Calculated properties

Task: estimate the B2GP-PLYP-D3(BJ)//ωB97X-D3(BJ) result for the gas-phase dissociative ionization e⁻ + Si(NMe2)3(OMe) → Si(NMe2)2(OMe)⁺ + NMe2 + 2 e⁻ (remark: not checked against measurements).
Answer: thermochemical threshold at 0 K 9.47 eV

Q: What does ωB97M-V//ωB97X-D3(BJ) give for dissociative ionization of gaseous InCl(NH3) by electron impact to give InCl + NH3⁺ + 2 e⁻ (remark: not checked against measurements)?
A: The thermochemical threshold at 0 K is 10.55 eV.

Q: What does r2SCAN-D4//ωB97X-D3(BJ) give for the gas-phase dissociative ionization e⁻ + ZnMe(NC4H8) → ZnMe + NC4H8⁺ (rearranged) + 2 e⁻ (ligand: pyrrolidino) (remark: not checked against measurements)?
A: The thermochemical threshold at 0 K is 8.09 eV.

Task: estimate the PBE0-D3(BJ)//ωB97X-D3(BJ) result for the gas-phase ion-pair formation e⁻ + WO2H(OiPr) → W(O)H(OiPr)⁺ + O⁻ + e⁻ (remark: not checked against measurements).
Answer: thermochemical threshold at 0 K 13.47 eV

Q: What does r2SCAN-D4//ωB97X-D3(BJ) give for the gas-phase dissociative electron attachment e⁻ + GaMe2(OH) → GaMe(OH)⁻ + CH3 (remark: not checked against measurements)?
A: The thermochemical threshold at 0 K is 1.67 eV.

Task: estimate the CCSD(T)//ωB97X-D3(BJ) result for the gas-phase dissociative electron attachment e⁻ + AlMe2(SH) → AlMe(SH) + CH3⁻ (remark: not checked against measurements).
Answer: thermochemical threshold at 0 K 3.47 eV

Task: estimate the PBE0-D3(BJ)//ωB97X-D3(BJ) result for the gas-phase dissociative ionization e⁻ + SnF(OH)2 → SnF(OH)⁺ + OH + 2 e⁻ (remark: not checked against measurements).
Answer: thermochemical threshold at 0 K 11.76 eV

Task: estimate the B2GP-PLYP-D3(BJ)//ωB97X-D3(BJ) result for the polar dissociation of an isolated MnCl(CO)2 molecule to MnCl(CO)⁻ and CO⁺ by electron impact (remark: not checked against measurements; spin-contaminated).
Answer: thermochemical threshold at 0 K 13.66 eV